First-principles data

optB88-vdW//rev-vdW-DF2 gives SiCl3N(C(CH3)(NCH3))(CH3) adsorbed on Si-terminated IrSi(011) (axes b < a < c) (remark: the same calculation in rev-vdW-DF2 missed its lab check; a lower, chelated state may have been missed) a chemisorption or physisorption energy (negative if bound) of -1.51 eV and a ΔE_form against gas-phase CH4, NH3, SiH4, HCl and H2 of -0.20 eV.
DFT (r2SCAN) predicts that substitutional N on the O site in amorphous Ga-Zn-O (Ga:Zn = 5:1) (at an O site originally bonded to Ga at 1.84 Å, Ga at 1.86 Å, Zn at 2.03 Å) (remark: a learned potential made the glass; not checked against measurements, and a related check on crystals missed; one site in one model) has a reaction energy for filling the oxygen vacancy with ½N2 (charge state 0 → -1, Fermi level at the CBM, negative if favorable) of -0.59 eV and a reaction energy for filling the oxygen vacancy with ½N2 (charge state +2 → -1, Fermi level at the CBM, negative if favorable) of -1.81 eV.
ωB97M-V/C-PCM//B3LYP-D4 predicts that the aqueous cleavage of the B-O bond of [B(OH)3-OSiH3]⁻ (a cluster model of borosilicate glass) by water (3 further explicit waters, in pure water, dissociative path) (remark: this method missed its lab check; the change with temperature is unreliable) has a log10 k (Eyring, per bond, k in s⁻¹, 80 °C, pure water) of 6.9 and a log10 k (Eyring, per bond, k in s⁻¹, 160 °C, pure water) of 6.5.
LAK ΔSCF on r²SCAN geometries predicts that an In atom (neighbours O at 2.02, 2.09, 2.21, 2.30, 2.32 and 2.34 Å; nearest metal Ga at 3.04 Å; 2.71 Å from the defect) at interstitial H (charge +1; as a hydroxyl; nearest metals In at 2.3 Å, In at 2.6 Å, In at 2.7 Å, In at 2.7 Å and Ga at 3.0 Å) in amorphous In-Ga-Zn oxide (In:Ga:Zn = 2:2:1) (remark: not checked against measurements; a learned potential made the glass; includes a lasting rearrangement of the glass; without the cell's charged background, about 0.2 eV higher per unit of positive charge) has an In 3d XPS binding energy shift vs. the mean over In atoms in the defect-free film of 0.08 eV.
DFT (r2SCAN) predicts that polar orthorhombic (Pca21) ZrO2 with Y on 6.25% of the cation sites and compensating vacancies on 1.56% of the O sites ((001) film at +1% biaxial strain, one quasi-random Zr30Y2O63 cell, uniform polarization reversal through the tetragonal structure) (remark: not checked against measurements; the tetragonal structure is no minimum here, so the path may pass by others) has an activation barrier for ferroelectric switching of 33.6 meV per formula unit, an energy of the switched state relative to the initial state, with the dopant sites unchanged of 13.2 meV per formula unit and a ferroelectric polarization P_s along c, half of the total reversal 2P_s of 42.6 μC cm⁻².
r²SCAN on HSE06 geometries predicts that the complex formed by a silicon vacancy and the lithium interstitial in α-quartz SiO2 in P3221 (charge -2, spin 1/2, about C1 symmetry, nucleus: O with 2 Si at 1.61 to 1.64 Å, 2.62 Å from the atom with the most spin) (remark: HSE06, which gave the structure, may spread the hole too far; in a test radical the isotropic part was over 25% off the all-electron value) has a ¹⁷O Fermi contact term of -14.0 MHz and an electron–nuclear dipolar coupling constant T for ¹⁷O (A∥ = A_iso + 2T) of -2.81 MHz.
DFT-PBEsol predicts that diffusion of the interstitial N along the (211) twin boundary in θ-CuAl2 (remark: not checked against measurements) has an E_segr vs the same defect in bulk CuAl2 (<0 = bound) of -0.24 eV.
LAK on r²SCAN geometries gives an O atom (bonded to 3 In and 2 Zn; 3.43 Å from the defect) at an O vacancy (charge 0; the missing O was bonded to 2 In and 2 Zn; nearest metals In at 1.5 Å, Zn at 1.9 Å, In at 2.6 Å, Zn at 3.0 Å and Zn at 3.0 Å) in amorphous In-Zn mixed oxide with a molar In-to-Zn ratio of 1:2 (remark: such values missed their lab check; a learned potential made the glass) a ¹⁷O NMR quadrupolar coupling parameter C_Q of -1.51 MHz.
hybrid DFT (HSE06) predicts that iron atom replacing tungsten next to a missing sulfur atom in a free-standing 2H-WS2 monolayer (remark: such sites, shapes and spins missed their lab check) has a Bader charge of Fe for the defect in charge state -1 of 1.02 e, a net magnetic moment from spin at q = -2 of 4 μ_B, a nearest-neighbor Fe–S distance in charge state -2 of 2.31 Å and a Bader charge of Fe for the defect in charge state -2 of 1.06 e.
DFT (LDA) predicts that a perovskite superlattice with SrTiO3 and LaScO3 layered parallel to the (111) plane (1 and 1 cation planes in turn, stress-free, space group Pc, pseudocubic axes a ≤ b ≤ c) (remark: not checked against measurements) has a cell length a of 3.916 Å, a lattice parameter b of 3.928 Å, a c-axis lattice constant of 3.928 Å, a volume per f.u. of 60.42 Å³, a mean metal–anion–metal bridging angle between octahedra of 156.7 ° and a maximum absolute deviation of the lattice angles α, β, γ from 90° of 0.3 °.
r²SCAN+rVV10 predicts that bulk bcc Ta (stress-free) (remark: not checked against measurements) has a lattice constant a of 3.295 Å.
rev-vdW-DF2 predicts that substitutional Ga at a top-layer Al site of the Al/Co-terminated CoAl(110) surface has a perpendicular height of gallium measured from the outermost atoms of the clean surface of 0.10 Å, an off-site displacement of Ga of 0.10 Å, a distance between Ga and the closest Co atom of 2.46 Å, a distance between Ga and the closest Al atom of 2.84 Å, a Bader charge on Ga of 0.10 e and a greatest distance moved by a host atom of 0.02 Å.
HSE06 on r²SCAN geometries gives an O atom (bonded to 1 In and 2 Ga; 3.47 Å from the defect) at interstitial H (charge -1; as H on metal; nearest metals Zn at 1.7 Å, Zn at 1.7 Å, Ga at 2.8 Å, Zn at 3.4 Å and Ga at 3.5 Å) in am-InGaZnO4 (remark: such values missed their lab check; a learned potential made the glass; usually not the lowest form at this charge; includes a lasting rearrangement of the glass) a ¹⁷O NMR quadrupolar coupling parameter C_Q of 5.39 MHz.
r²SCAN ΔSCF on r²SCAN+rVV10 geometries predicts that a C atom (bonded to 2 H, N and C) of gaseous (ethyldimethylamine)trihydridoaluminium (AlH3(NEtMe2)) (isolated molecule) (remark: its lab check passed, but lacked some of these elements) has a C 1s BE (vs. E_vac, one-point calibration to experiment) of 292.07 eV, a shift in C 1s core ionisation energy relative to carbon attached to 4 H in CH4 gas of 1.23 eV, a C 1s BE shift, initial-state part (reference: C bonded to 4 H in gas-phase CH4) of 2.11 eV and a screening contribution to the C 1s binding energy shift with respect to C bound to 4 H atoms in gaseous CH4 of -0.88 eV.
hybrid DFT (HSE06) gives N on Si's site in beta-Si3N4 in P63/m (net spin 1 μB at charge -2 and 0 μB at charge -3) (remark: such energies were too low in their lab check) a vertical PL energy, conduction band electron captured by the defect at q = -2 of 0.15 eV, a vertical photoionisation energy for electron release from charge state -3 of 3.87 eV, a vertical emission energy for radiative capture of a hole by the defect in charge state -3 of 1.89 eV and a vertical optical ionization energy, hole to the valence band, initial charge state -2 of 5.62 eV.
LAK gives an N vacancy in a TiN(001)-electrode stack of amorphous Ta2O5 holding 5.2 more O per nm² (4.3 Å inside the electrode from interface 1, at a site bonded to 6 Ti, 8.6×10¹³ per cm²) (remark: one site in one model; only its sign was checked against measurements) a shift in electron barrier height (positive if the EWF increases) of 0.05 eV.
r²SCAN+rVV10 gives the band of the rock of CH2 bonded to C and N (mixed with the rock of CH3 bonded to C; one mode per cell) at the reacting site after the step Si-H* + Hf(NEtMe)4 → Si-NEtMe* + HfH(NEtMe)3 on H-terminated Si(100)-(2×1) (one H per dimer atom) (1.2 nm² cell) (remark: not checked against measurements; this method's intensities are noisy on Si and Ge, and weak ones by twofold or more; the product may have lower forms) an IR intensity per cell with the field normal to the surface of 2.4 km/mol.
rev-vdW-DF2//r²SCAN+rVV10 gives initially bare monoclinic HfO2(-111), after replacing 3.1 O per nm² by 2 Cl each (1.31 nm² cell) a vacuum-level shift ΔE_vac from the unmodified surface, with the slab-interior potential as reference of 1.03 eV.
rev-vdW-DF2 predicts that the reaction CCCH2O* + O* → CCCHO* + OH* on Cu(111) (remark: not checked against measurements) has a ΔE_r (each adsorbed species calculated separately) of -0.34 eV.
DFT (r2SCAN) predicts that Mn on Zn's site at the I1 stacking fault on (0001) in ZnO in P63mc (charge 0) has a manganese Bader net charge at the nearest site to the fault plane of 1.43 e, a d_NN(Mn), site closest to fault plane of 2.032 Å, a net atomic charge of Mn from Bader analysis, far from the fault of 1.43 e, a distance between Mn and its closest neighboring atom, far from the fault of 2.032 Å and a relaxation volume far from the fault of 2.7 Å³.
scalar-relativistic LDA gives an isolated He⁰–Fe⁰ atom pair (lowest electronic state found, spin-unrestricted) (remark: unlike r2SCAN's) a N↑ − N↓ at 0.7 Å separation of 2, a N↑ − N↓ at 1.3 Å separation of 2 and a N↑ − N↓ at 1.4 Å separation of 2.
DLPNO-CCSD(T)/CBS//B3LYP-D4 plus ωB97M-V/SMD solvation predicts that the aqueous cleavage of the Si-C bond of Si(OH)3-C2H5 (a cluster model of a low-k film, as made or after a plasma) by OH⁻ (3 further explicit waters, etchant at 1 mol/L, associative path) (remark: this method missed its lab check) has a ΔG‡ at 25 °C (maximum rise in G from the reactants or any prior minimum) of 140.2 kJ mol⁻¹ and a log10 of the Eyring rate constant per bond (s⁻¹) at 25 °C and 1 M etchant of -11.8.
rev-vdW-DF2 gives CH2C(O)CHCHCHCH* on Ir(211) (remark: this method missed its lab check) a formation energy E_f with respect to gaseous CH4, H2O and H2 of 4.25 eV.
DFT (LDA) gives rock-salt MgO with 2 Be for Mg in 16 formula units (one quasi-random cell, (001) film clamped to the lattice of NbN, space group P1, pseudocubic axes a ≤ b) (remark: not checked against measurements; includes local shifts around the defects) a mean Mg polar displacement along the a axis of 0.041 Å, a mean Mg polar displacement along the b axis of 0.043 Å, an average polar shift of Mg in the c direction of 0.015 Å and an ionic polarisation using formal charges of 21.4 μC cm⁻².